Formula	Symmetry	Case	Functional	Energy cost of the most favorable two-atom site exchange from a machine learning interatomic potential, in cells relaxed by that potential and not by DFT [eV]	E(lowest other ordering) − E(crystal) from an ML potential (ML-relaxed cells without DFT relaxation, smallest cells only unless clearly negative in another) [meV/atom]
Hf$_{2}$Zr$_{2}$O	No. 123	pair: Hf Zr	a learned potential	0.02	14